According to HSE, a vacancy–zirconium defect pair (V_O–Zr_Hf) in baddeleyite-type HfO2 (charge -1, spin 1/2, on the O site with 4 Hf at a mean 2.20 Å, about C1 symmetry, nucleus: Hf with 6 O at 2.02 to 2.28 Å, 3.28 Å from the atom with the most spin) (remark: hardly checked against measurements for such a metal; the orbital term is left out, and may be large; the isotropic part lacks core polarization) has a ¹⁷⁷Hf isotropic hyperfine parameter a_iso of -5.08 MHz and an axial part (A∥ − A_iso)/2 of the ¹⁷⁷Hf hyperfine tensor of -2.62 MHz. According to HSE, Al on Zr's site next to Ta on Hf's site in HfZrO4 in Pc (polar orthorhombic phase, Hf and Zr in alternate (001) planes, charge -1, spin 1/2, about C1 symmetry, nucleus: Hf with 7 O at 2.09 to 2.32 Å, 3.42 Å from the atom with the most spin) (remark: hardly checked against measurements for such a metal; the isotropic part lacks core polarization) has a ¹⁷⁷Hf isotropic hyperfine parameter a_iso of 10.7 MHz and an axial part (A∥ − A_iso)/2 of the ¹⁷⁷Hf hyperfine tensor of -0.51 MHz. According to DD-PBE0 on HSE06 geometries, a vacancy–lanthanum defect pair (V_O–La_Hf) in HfO4Si in I41/amd, tetragonal (charge -2, spin 1/2, about Cs symmetry, nucleus: Hf with 7 O at 2.10 to 2.28 Å, with the most spin) (remark: hardly checked against measurements for such a metal; the orbital term is left out, and may be large; the isotropic part lacks core polarization) has a ¹⁷⁷Hf isotropic hyperfine parameter a_iso of 168 MHz and an axial part (A∥ − A_iso)/2 of the ¹⁷⁷Hf hyperfine tensor of 14.0 MHz.